Simulation summary

r²SCAN gives MoTiGe2Si2 [F222, #22] a V/N of 14.6 Å3/atom.
rMS-RPBEl gives a Lu dopant on a Cd site (Lu_Cd) in B1 cadmium oxide (doped with 12.5% lutetium) a density of electronic states g(E) within roughly 0.4 eV on either side of the Fermi level of 0.076 states/eV per atom.
rVV10 predicts that Fe substituting for Sb (3-fold site) in Sb2AsS2 [C2/m] (1 in 12) has a total spin magnetic moment of the cell of 1.007 μB and a max. atomic spin moment ms of 1.259 μB.
vdW-DF3-opt2 predicts that a neutral native N interstitial (N_i) in TiSc3N4 [Cmmm, #65] (periodic cell with 32 atoms) has a density of electronic states g(E) within roughly 0.4 eV on either side of the Fermi level of 0.191 states/eV per atom.